At the rVV10 level, triclinic C12H8Br2AgN4 (space group P-1) (remark: doubtful: a missing or small moment may come from starting with too little spin, or none) shows a density of states N(E) averaged over approximately EF ± 0.4 eV of 0.104 states/eV per atom.
At the rSCAN level, monoclinic Ba2SbAsO6 (space group Cm) (remark: doubtful: it includes the strain energy of another functional's geometry) shows an E_f of -2.18 eV/atom.
At the optB88-vdW level, Sc4Li3Zn (space group P4/mmm) shows a volume per atom of 20.0 Å³ per atom.
According to LDA+U, orthorhombic CuInSbSe4 (space group Imma) has a density of states N(E) averaged over approximately EF ± 0.4 eV of 0.366 states/eV per atom.
According to M06-SX, orthorhombic MoSi3C4 (space group Amm2) (external pressure of 6 GPa) has a density of states N(E) averaged over approximately EF ± 0.2 eV of 0.088 states/eV per atom.
At the N12 level, trigonal TiNb3SSe7 (space group P3m1) (remark: doubtful: it includes the strain energy of another functional's geometry) shows an E_f of -0.89 eV/atom.
According to r²SCAN+rVV10, GeSn2Zn3O6 (space group P4mm) (at 3 GPa) has a me* of 1.39 m_e.
At the GGA-PBEsol level, rhombohedral Ni3ZnO7 (space group R-3) ((0001) biaxial strain, ε = -1%) shows a volume per atom of 9.9 Å³ per atom.
According to GGA-PBEsol, orthorhombic AuCd2 (space group Immm) has an E_f of -0.12 eV/atom.
At the r2SCAN meta-GGA level, BaHfN2 (space group P4/nmm) (remark: doubtful) shows a directionally averaged hole effective mass (harmonic mean) of 0.890 m_e.
At the r2SCAN meta-GGA level, tetragonal BaRhIrSn2 (space group I-4m2) shows a volume per atom of 24.2 Å³ per atom.
According to TM, orthorhombic MnCoSi (-1% uniaxial deformation along [010]) has a net magnetic moment μ of 1.23 μB/atom.
According to vdW-DF2, tetragonal Sr2Sc2O5 (space group P4/mmm) (-1% uniaxial deformation along [100]) has an energy difference ΔE with respect to the unstrained lattice of 0.037 meV per atom and a stress along the uniaxial loading direction (positive for tension) of -0.041 GPa.
According to r2SCAN meta-GGA, monoclinic In2Ga3P4Sb (space group Cm) (using the In2Al3P4Sb cell parameters) has a calculated smallest valence-to-conduction band gap at the same k-point of 1.024 eV.
According to GFN1-xTB (tight binding), InGaP2 (space group P3m1) (+3% biaxial strain in the (0001) plane, other dimensions held) has an energy difference ΔE with respect to the unstrained lattice of 20.14 meV per atom and an average in-plane stress (tensile positive) of 4.165 GPa.
According to GGA-PBEsol, monoclinic Cu4ZnAl (space group C2/m) has a density of states N(E) averaged over approximately EF ± 0.2 eV of 0.273 states/eV per atom, a Hill shear modulus of 43.59 GPa, an aggregate Young's modulus Y (VRH) of 119.0 GPa, a ν (Hill average) of 0.364, an isotropic aggregate VP of 5.078 km s⁻¹ and a speed of sound (shear waves, polycrystal) of 2.346 km s⁻¹.